First-principles data

At the HSE06 level, wurtzite ZnO with In on 8.33% of the cation sites and compensating vacancies on 4.17% of the cation sites (stress-free, one quasi-random Zn42In4O48 cell) (remark: the same calculation in r2SCAN+rVV10 missed its lab check) shows an electronic dielectric constant in the basal plane of 3.72 and a high-frequency dielectric constant parallel to the c axis of 3.78.

According to rev-vdW-DF2 on r2SCAN+rVV10 geometries, one Pb atom on free-standing monolayer 1H-MoS2 with Nb in place of one Mo (remark: not checked against measurements) has a ΔE‡ for passage through the sheet, relative to the landing site of 7.84 eV.